Within vdW-DF2, benzaldehyde adsorbed on bare Ru(0001) (coverage 0.99 per nm², intact) is found to have a shortest interfacial O-Ru bond, adsorbate O to substrate Ru of 2.16 angstrom.